Q: What does r2SCAN meta-GGA give for Zn2Pt3O8 [P-1]?
A: The volume is 11.7 Å³/atom.

Task: estimate the r2SCAN+rVV10 result for LaOs2B2 [Fddd, no. 70].
Answer: magnetic moment 0.00 μB/atom